1. wurtzite GaN (P63mc), Pd on Ga's site, charge 0, spin 3/2, about C3v symmetry, nucleus: N with 4 Ga at 1.94 to 1.95 Å, 4.92 Å from the atom with the most spin, mean of 6 alike: r2SCAN on HSE06 geometries CQ(¹⁴N) -0.09 MHz, spin density integrated over the atom's Voronoi cell 0.019 electrons
2. wurtzite AlN (P63mc), Ca on Al's site next to Li on Al's site, charge 0, spin 1/2, about C1 symmetry, nucleus: N with 1 N at 1.39 Å, 2 Al at 1.99 to 2.01 Å, 1 Li at 2.04 Å and 1 Ca at 2.48 Å, with the most spin: PBEsol on HSE06 geometries (remark: the sign means little, as η is near 1) CQ(¹⁴N) -3.65 MHz
3. h-BN, N-on-B antisite complexed with the H interstitial, at the measured lattice, charge -2, spin 1/2, about C1 symmetry, nucleus: N with 3 B at 1.43 to 1.47 Å, 3.06 Å from the atom with the most spin: r2SCAN on HSE06 geometries (remark: the sign means little, as η is near 1) CQ(¹⁴N) 0.22 MHz